Calculated properties

r²SCAN+rVV10 run on BiInTe (Pnma), (001) surface finished: E_vac − E_VBM = 5.1 eV
r2SCAN run on Ca2AgI5 (C2/m), (001) surface finished: E_vac − E_VBM = 6.8 eV